First-principles data

Compound, Functional, Remark, Result
a-In₀.₅₅Zn₀.₃₉Ga₀.₀₆O₁.₃₁, r2SCAN+rVV10, a learned potential made the glass, dens. 6.30 g/cm³
"glassy SiO2–TiO2 (93 mol% SiO2, 7 mol% TiO2)", r2SCAN+rVV10, a learned potential made the glass; the cells have voids, dens. 2.23 g/cm³
amorphous As25Si15Se37.8Te22.2, a learned potential, -, ρ_mass 4.104 g/cm³; total atomic number density 30.468 atoms/nm³; MCN 2.574
Fe₂₇Hf₁₆Zr₅₇ metallic glass, DFT (r2SCAN), a learned potential made the glass, mass density ρ_m 8.018 g/cm³; average coordination number Z 12.327; mean nearest-neighbour bond distance 3.045 Å; formation energy E_f 0.102 eV/atom
a-Hf₀.₅₇Al₀.₃₆Zr₀.₀₇O₁.₈₂, r2SCAN+rVV10, a learned potential made the glass, mass density ρ_m 7.283 g/cm³; tensile modulus 149.774 GPa; mean cationic coordination number ⟨CN⟩ 5.810; mean nearest-neighbour bond distance 2.025 Å; formation energy E_f -3.549 eV/atom
"a-SiAlOxNy (Si:Al = 73:27, O:N = 57:43)", r2SCAN+rVV10, a learned potential made the glass, dens. 2.87 g/cm³
a-Ga₅Ge₁₂Sb₁₁Te₇₂, r2SCAN+rVV10, a learned potential made the glass, mass density ρ_m 5.612 g/cm³; tensile modulus 22.100 GPa; average coordination number Z 2.630; mean nearest-neighbour bond distance 2.770 Å; formation energy E_f 0.008 eV/atom
a-Si₀.₅Li₀.₃₂Al₀.₁₈O₁.₄₃, r2SCAN+rVV10, a learned potential made the glass, mass density ρ_m 2.453 g/cm³; tensile modulus 75.009 GPa; mean cationic coordination number ⟨CN⟩ 4.020; mean nearest-neighbour bond distance 1.783 Å; formation energy E_f -2.915 eV/atom
amorphous Zr69Mg31 oxide, r2SCAN+rVV10, a learned potential made the glass, dens. 4.97 g/cm³
B₁₈Fe₆₆Si₁₆ metallic glass, DFT (r2SCAN), a learned potential made the glass, mass density ρ_m 6.798 g/cm³; average coordination number Z 11.925; mean nearest-neighbour bond distance 2.461 Å; formation energy E_f -0.074 eV/atom
Al₅B₂₃Fe₇₂ metallic glass, DFT (r2SCAN), a learned potential made the glass, mass density ρ_m 7.020 g/cm³; average coordination number Z 12.11; mean nearest-neighbour bond distance 2.460 Å; formation energy E_f -0.018 eV/atom
B₂₀Co₂₈Fe₅₂ metallic glass, DFT (r2SCAN), a learned potential made the glass, mass density ρ_m 7.678 g/cm³; average coordination number Z 12.255; mean nearest-neighbour bond distance 2.456 Å; formation energy E_f 0.007 eV/atom
a-Zn₀.₄₆Ga₀.₃₂Sn₀.₂₂O₁.₃₈, r2SCAN+rVV10, a learned potential made the glass, mass density ρ_m 5.802 g/cm³; tensile modulus 107.479 GPa; mean cationic coordination number ⟨CN⟩ 4.728; mean nearest-neighbour bond distance 1.984 Å; formation energy E_f -1.762 eV/atom
amorphous As18Se82, r2SCAN+rVV10, a learned potential made the glass, dens. 4.28 g/cm³
a-Ga₅Ge₁₈Te₇₇, r2SCAN+rVV10, a learned potential made the glass, dens. 5.50 g/cm³
amorphous Ge29Sb18Se53, r2SCAN+rVV10, a learned potential made the glass, dens. 4.88 g/cm³